Simulation summary

a Ga vacancy near the interface of Al2SiO5 on GaN(0001) (4.1 Å into the GaN from interface 2, the N face, (000-1), of GaN against Al2SiO5, at a site bonded to 4 N) was studied in HSE (remark: one site in one model), where its total spin magnetization in charge state -2 equals 1 μ_B, its minimum N–N distance across the vacancy (q = -2) equals 3.40 Å and its largest local magnetic moment by Hirshfeld analysis, on N, charge state -2 equals 0.75 μ_B. interstitial O near the interface of SiO2 on Si0.5Ge0.5(001) strained to Si (2.4 Å into the amorphous SiO2 from interface 1, bonded to 2 Si at charge 0, bonded to 2 Si at charge -2) was studied in HSE (remark: one site in one model; its depth differs with its charge), where its total spin magnetization in charge state -2 equals 0.00 μ_B, its shortest bond length of the O atom, to Si, charge state -2 equals 1.595 Å and its IAO charge of the O atom, charge state -2 equals -0.97 e.